Calculated properties

Pd7GaGe2 (#139); r2SCAN meta-GGA; plasma frequency 4.46 eV; rms Fermi velocity 6.26 ×10⁵ m/s; resistivity times mean free path 16.6 ×10⁻¹⁶ Ω m²; lowest plasma frequency 4.18 eV; highest plasma frequency 4.97 eV; resistivity times mean free path along best axis 13.1 ×10⁻¹⁶ Ω m²